According to r²SCAN, hexagonal Al3PdRhNiZr3 (space group P-6, No. 174) has a resistivity times mean free path along worst axis of 111 ×10⁻¹⁶ Ω m².

According to r²SCAN shifted to the HSE06 gap, triclinic Mo6Th2SrK2O24 (space group P-1, No. 2) has an onset of direct absorption at 1 per μm of 4.42 eV, a computed onset above band gap of 0.40 eV, an onset of direct absorption at 10 per μm of 4.75 eV, a direct absorption at 589 nm of 0.00 per μm and an efficiency of an ideal solar cell 0.5 μm thick by direct absorption of 0.0 %.

According to r²SCAN+rVV10, C13H9ClN2O2S (space group P-1) has a mean electron mass of 6.40 m_e.

According to HSE, orthorhombic CoCuRb2F6 (space group Cmmm, No. 65) has a computed least direct gap of 3.14 eV.

At the r²SCAN level, GdCuW2O8 (space group P-1) shows an electrons per atom (filled shells, Gd 5d) of 1.1, a band centre from the valence band top (filled shells, Gd 5d) of -5.21 eV, an electrons per atom (filled shells, Gd 4f) of 7.1, a band centre from the valence band top (filled shells, Gd 4f) of -4.42 eV, an electrons per atom (filled shells, Cu 3d) of 9.7 and a band centre from the valence band top (filled shells, Cu 3d) of -0.65 eV.

At the r²SCAN level, FeCu4Zn5 (space group P4/mmm) (remark: metallic, and in good metals electrons carry most of the heat) shows a bulk over shear modulus of 2.73, a longitudinal sound speed of 4.86 km/s, a transverse sound speed of 2.41 km/s, a mean sound speed of 2.71 km/s, a Debye temperature of 348 K and a minimum lattice thermal conductivity of 1.0 W/(m K).

At the r²SCAN level, BaAg2ZnF8 (space group P-1) shows an energy above hull of 62 meV/atom, a cohesive energy of 3.67 eV/atom and a density of 5.18 g/cm³.

According to r²SCAN, monoclinic Pt3RhB2 (space group Pm, No. 6) has a mean interband ε2 from 800 to 2500 nm of 21.

According to r²SCAN+U, Cs3Co2F9 (space group C2/c) has an energy above hull of 10 meV/atom and a density of 4.52 g/cm³.

According to r²SCAN, perovskite CuKF3 (space group I4/mcm, No. 140) has an electron density of states mass of 7.9 m_e, an effective density of conduction states at 300 K of 5.6e+20 per cm³, a distance to the next conduction band of its spin of 0.00 eV, a hole mass of 3.2 m_e, a hole density of states mass of 11 m_e and an effective density of valence states at 300 K of 9.4e+20 per cm³.

At the r²SCAN level, cubic PdNiMgY (space group F-43m, No. 216) shows a unscreened plasma energy of free electrons of 5.86 eV, a lowest plasmon of 12.82 eV, a plasmonic quality −ε1/ε2 at 633 nm of 0.90, a sunlight absorbed by an opaque piece of 30 %, a daylight through a 10 nm film of 44 % and a mean interband ε2 from 800 to 2500 nm of 22.

At the r²SCAN + SOC level, cubic MgNa6H8 (space group Fm-3m, No. 225) shows a valence spin splitting of 0.00 meV, a valence spin splitting coefficient α of 0.00 eV Å, a conduction spin splitting of 0.00 meV and a conduction spin splitting coefficient α of 0.00 eV Å.